Simulation summary

We ran B2GP-PLYP-D3(BJ)//ωB97X-D3(BJ) on dissociative electron capture by gaseous FeI(CO)2 to give Fe(CO)2 + I⁻ (remark: not checked against measurements; spin-contaminated) and found that its thermochemical onset at 0 K is -0.47 eV. We ran B2GP-PLYP-D3(BJ)//ωB97X-D3(BJ) on the gas-phase dissociative electron attachment e⁻ + NHEt → C2H5 + NH⁻ (parent molecule: ethylaminyl radical) (remark: not checked against measurements) and found that its thermochemical onset at 0 K is 3.01 eV. We ran PBE0-D3(BJ)//ωB97X-D3(BJ) on the gas-phase dissociative ionization e⁻ + Si(OH)2(OEt)2 → Si(OH)(OEt)2 + OH⁺ + 2 e⁻ (remark: not checked against measurements) and found that its thermochemical onset at 0 K is 18.59 eV. We ran ωB97M-V//ωB97X-D3(BJ) on the gas-phase dissociative ionization e⁻ + TaMe → Ta⁺ + CH3 + 2 e⁻ (remark: not checked against measurements; an atom's spin-orbit lowering may be too small) and found that its thermochemical onset at 0 K is 10.18 eV. We ran PBE0-D3(BJ)//ωB97X-D3(BJ) on the Fe(CO)4⁺ + I + 2e⁻ channel in electron ionization of gaseous FeI(CO)4 (remark: not checked against measurements; a ground state's spin is unsure) and found that its thermochemical onset at 0 K is 9.50 eV. We ran r²SCAN-D4//ωB97X-D3(BJ) on the gas-phase dissociative electron attachment e⁻ + 4-ClC6H4NH2 → C6H5ClN (SMILES [NH]c1ccc(Cl)cc1) + H⁻ (parent molecule: 4-chloroaniline) (remark: not checked against measurements) and found that its thermochemical onset at 0 K is 2.99 eV. When the gas-phase dissociative electron attachment e⁻ + WHCl4 → WHCl3⁻ + Cl is calculated with PBE0-D3(BJ)//ωB97X-D3(BJ) (remark: not checked against measurements), the thermochemical onset at 0 K is 1.13 eV. When the gas-phase dissociative ionization e⁻ + GaMeF → GaF + CH3⁺ + 2 e⁻ is calculated with B2GP-PLYP-D3(BJ)//ωB97X-D3(BJ) (remark: not checked against measurements), the thermochemical onset at 0 K is 10.48 eV.